DFT results

Task: estimate the DFT-r2SCAN result for the (001) face of VSn (No. 139) (22.3 Å thick).
Answer: density of states within about 0.2 eV of the Fermi level 0.628 states/eV per atom

Task: estimate the DFT-r2SCAN result for a (100)-cut slab of CaAu2Si2 (ca. 11 Å thick, outermost gold exchanged for copper).
Answer: density of states within about 0.2 eV of the Fermi level 0.396 states/eV per atom